| Crystal | Space group | System | Theory | Remark | Result | experiment |
|---|---|---|---|---|---|---|
| cubic perovskite MoBaO$_{3}$ | Pm$\bar{3}$m | neutral Ba vacancy (V$_\text{Ba}$), relative to the pure elements, supercell of 40 atoms | DFT (LDA) | doubtful: it includes the strain energy of another functional's geometry | energy of formation 4.43 eV | - |
| orthorhombic Al$_{2}$Ga$_{2}$Sr | Imm2 | (010) slab, 6.7 Å thick layer | DFT-PBE | - | computed band gap E$_{g}$ 0.00 eV | - |
| orthorhombic ordered Al$_{0.5}$Ga$_{0.5}$P$_{0.5}$As$_{0.5}$ | Pmc2$_{1}$ | (010) slab, 6.8 Å thick layer | HSE06@PBE | - | electron affinity (EA) 3.67 eV | - |
| rhombohedral CSi$_{3}$ | R3m | In at the Si position (In$_\text{Si}$) (next to 3 C), 1 of 21 replaced | PBE+D3 | - | density of states within about 0.4 eV of the Fermi energy 0.142 states/eV per atom | - |
| monoclinic YTaO$_{4}$ (yttrium tantalate) | P2$_{1}$ | H at the O position (H$_\text{O}$) (site 2 of 4), 1 of 16 replaced | DFT-PBE | - | a-axis lattice constant 5.237 Å; b-axis length 5.226 Å; c 5.399 Å; average of the 2 shortest interatomic distances from the doping site 2.124 Å; change in average atomic volume 0.182 % | - |
| monoclinic SnGe$_{2}$N$_{4}$ | P2$_{1}$/m | - | DFT-r2SCAN | - | modulus of rigidity (Hill average) 60.71 GPa; VRH Young's modulus 162.9 GPa; highest Gamma-point phonon wavenumber of the calculated cell 905.5 1/cm; E$_{mix}$ (ref. Sn$_{3}$N$_{4}$ and Ge$_{3}$N$_{4}$, both P63/m) 38.39 meV atom⁻¹; ν$_{VRH}$ 0.341; theoretical Vickers hardness (H$_{v}$, empirical model) 9.168 GPa | - |
| monoclinic GeSi$_{2}$N$_{4}$ | Pm | neutral Ge vacancy (V$_\text{Ge}$) (site 1 of 2), 28-atom supercell | DFT-PBEsol | - | total magnetization of the cell 4 Bohr magnetons | - |
| MnO (manganese(II) oxide) | - | (110) slab, thickness t ≈ 9 Å | DFT-PBEsol | not the ground state | density of states within about 0.2 eV of the Fermi energy 0.582 states/eV per atom; spin polarization around the Fermi energy 21.18 %; max. atomic spin moment m$_{s}$ 4.230 Bohr magnetons | - |
| orthorhombic SrRuO$_{3}$ (SRO) | Pnma | (001) slab, 11.1 Å thick layer | PBE+rVV10L | doubtful: it includes the strain energy of another functional's geometry | E$_{surf}$ 1.32 J/m² | - |
| trigonal Zn$_{2}$CaAs$_{2}$ | P$\bar{3}$m1 | (10$\bar{1}$1) slab, 6.4 Å thick layer | PW91 | - | VBM depth below vacuum 4.81 eV | - |
| ZrTiO4 | P2/c | (010) surface, 11.0 Å film | DFT-PBE | - | VBM depth below vacuum 5.57 eV | - |
| GeBi2S2Te2 | R-3m | (10-11) surface, 3.5 Å film | MACE-MPA-0 (machine-learned potential) | - | E$_{surf}$ 0.20 J/m² | - |
| rhombohedral GaY$_{3}$O$_{6}$ | R3 | - | DFT-PBEsol | - | calculated density 5.548 g/cm³; average nearest-neighbor distance 2.087 Å; a-axis lattice constant 5.572 Å; c 14.44 Å; mean Y–neighbor distance (6 nearest neighbors) 2.273 Å; mean Ga–neighbor distance (6 nearest neighbors) 2.044 Å | - |
| Cr3Si-type PtNb$_{3}$ | - | - | DFT-r2SCAN | doubtful | density of states within about 0.4 eV of the Fermi energy 0.972 states/eV per atom | - |
| PbGeO4 | Pmn21 | neutral Ge vacancy, 24-atom cell, from the pure elements | DFT (LDA) | - | energy of formation 11.82 eV | - |
| FeCoB | Fmmm | neutral B vacancy, 36-atom cell, from the pure elements | PET-OMat-S (machine-learned potential) | - | energy of formation 1.37 eV | - |
| Sn4TeS5Se2 | - | sheet | DFT-PBE | doubtful: it includes the strain energy of another functional's geometry | ΔE$_{mix}$ vs. isostructural 2D Sn$_{2}$S$_{3}$Se and 2D Sn$_{2}$Te$_{3}$Se 12.38 meV atom⁻¹ | - |
| HfGe$_{3}$Se$_{6}$S$_{2}$ | - | 2D form | DFT (LDA) | doubtful: it includes the strain energy of another functional's geometry | ΔE$_{mix}$ vs. isostructural 2D Ge$_{2}$Se$_{3}$S and 2D Hf$_{2}$Se$_{3}$S 83.70 meV atom⁻¹ | - |
| monoclinic Ir$_{2}$B$_{3}$ | C2/m | - | PET-MAD-S 1.6 (machine-learned potential) | - | volume per atom 10.1 Å³ per atom | - |
| rock-salt InP | Fm-3m | (001) surface, 16.4 Å film | vdW-DF-cx | doubtful: it includes the strain energy of another functional's geometry | E$_{surf}$ 0.64 J/m² | InP (F-43m): surface energy = 0.86 J/m² ((110) face, fracture surface energy) |
| TiAl4 | Immm | (001) surface, 7.0 Å film | WC | - | work function 4.60 eV | - |
| orthorhombic BiSbO$_{2}$Br$_{2}$ | Imma | - | PBE+D3(BJ) | - | mean clamped-ion dielectric constant 6.951; directionally averaged long-wavelength refractive index 2.636 | - |
| ZrTiSe2Te2 | Pm | sheet, 1 layer | PET-MAD-S 1.6 (machine-learned potential) | doubtful: it includes the strain energy of another functional's geometry | formation energy per atom -1.15 eV per atom | - |
| tetragonal ordered PdGe$_{0.5}$Si$_{0.5}$ | P4mm | Ga at the Ge position (Ga$_\text{Ge}$), 1 of 8 replaced | DFT-PBEsol | - | a-axis lattice constant 3.396 Å; c 5.072 Å; average of the 6 shortest interatomic distances from the doping site 2.570 Å; change in average atomic volume -0.261 % | - |
| Ga3AlAs4 | Amm2 | neutral As vacancy (next to 2 Al and 2 Ga), 32-atom cell, from the pure elements | SevenNet-0 (machine-learned potential) | - | energy of formation 3.01 eV | - |
| InGaN2 | P3m1 | (11-20) surface, 5.0 Å film | DFT-PBEsol | - | E$_{surf}$ 1.51 J/m² | - |
| tetragonal Al$_{8}$Y$_{3}$La | P$\bar{4}$m2 | - | PW91 | - | density of states within about 0.4 eV of the Fermi energy 0.531 states/eV per atom | - |
| monoclinic ordered W$_{0.5}$Mo$_{0.5}$Te$_{2}$ | Cm | 2D form, 3-layer | r²SCAN+rVV10 | doubtful | electron affinity (EA) 3.94 eV | - |
| GaAl2N3 | Cmc21 | neutral Ga-on-Al antisite (site 2 of 2), 48-atom cell | DFT-r2SCAN | - | average outward displacement of the defect's nearest neighbors 0.049 Å; largest displacement of a host atom 0.054 Å | - |
| CdP2SnS6 | R-3 | sheet, 3 layers | PET-OMAD-S (machine-learned potential) | doubtful: it includes the strain energy of another functional's geometry | energy of cleavage 0.03 J/m² | - |
| wurtzite AlN | P63mc | (10-10) surface, 5.4 Å film | SevenNet-0 (machine-learned potential) | - | E$_{surf}$ 1.92 J/m² | - |
| trigonal InBPAs | P3m1 | (11$\bar{2}$0) slab, 5.6 Å thick layer | DFT-PBEsol | - | E$_{surf}$ 0.46 J/m² | - |